DFT-r2SCAN predicts that the point defect Rh_Zr in zirconium nitride (Fm-3m, No. 225) (remark: not checked against measurements) has a Rh impurity formation energy, referenced to bulk Rh and bulk Zr of 4.24 eV.

PBEsol on r2SCAN geometries gives Zn on Si's site in Ni2Si (Pnma) (rich limits set by the pure elements or spontaneous vacancies, ignoring other compounds) (remark: not checked against measurements) a defect formation energy of dissolved Zn, Ni-rich chemical potentials, bulk Zn reference of -0.87 eV and a defect formation energy of dissolved Zn, Si-rich chemical potentials, bulk Zn reference of 1.00 eV.

DFT-r2SCAN predicts that the point defect Zn_N in divanadium nitride (P-31m, No. 162) (lowest-energy inequivalent site) (remark: not checked against measurements) has an E_sol(Zn) vs. bulk Zn and N2 of 7.07 eV.

optB86b-vdW on r2SCAN geometries predicts that In on N's site in HfN (Fm-3m) (rich limits set by the pure elements or spontaneous vacancies, ignoring other compounds) (remark: not checked against measurements) has a defect formation energy of dissolved In, Hf-rich chemical potentials, bulk In reference of 7.57 eV and a defect formation energy of dissolved In, N-rich chemical potentials, bulk In reference of 9.23 eV.